First-principles data

1. clean Ge(111)-2×2 with adatoms, reaction Si2H6(g) → Si2H5* + H* (dissociative adsorption; Si2H5 goes to the Ge rest atom and H to the Ge adatom) at an adatom and the nearest rest atom (bare Ge and bare Ge), 1.66 nm² cell: r2SCAN+rVV10 new Si-Ge bond length in the product 2.39 Å, new H-Ge bond length in the product 1.55 Å
2. 2×1-reconstructed Si(001), otherwise H-terminated, reaction SiH3CH3(g) → SiH3* + CH3* (dissociative adsorption; SiH3 goes to the Ge atom and CH3 to the Si atom) at the two atoms of one dimer (bare Si and bare Ge), 2.36 nm² slab cell: r2SCAN+rVV10 new Si-Ge bond length in the product 2.37 Å, new C-Si bond length in the product 1.88 Å
3. otherwise H-terminated Si$_{0.75}$Ge$_{0.25}$(001)-(2×1), coherently strained to Si (−1.0% strain), reaction SiH2Cl2(g) → SiH2Cl* + Cl* (dissociative adsorption) at the two atoms of one dimer (bare Ge and bare Ge), 2.36 nm² slab cell: r2SCAN+rVV10 (remark: one random arrangement of the alloy) new Si-Ge bond length in the product 2.37 Å, new Cl-Ge bond length in the product 2.19 Å
4. bare Ge(001)-2×1 surface, reaction SiH3CH3(g) → SiH2CH3* + H* (dissociative adsorption; SiH2CH3 goes to the Ge atom and H to the B atom) at the two atoms of one dimer (bare Ge and bare B), 2.56 nm² slab cell: r2SCAN+rVV10 new Si-Ge bond length in the product 2.38 Å, new H-B bond length in the product 1.20 Å
5. clean Ge0.875Sn0.125(001)-2×1, strained to the lattice of Ge (−1.9%), reaction Si2H6(g) → Si2H5* + H* (dissociative adsorption) at the two atoms of one dimer (bare Ge and bare Ge), 2.56 nm² cell: r2SCAN+rVV10 (remark: one random arrangement of the alloy) new Si-Ge bond length in the product 2.39 Å, new H-Ge bond length in the product 1.54 Å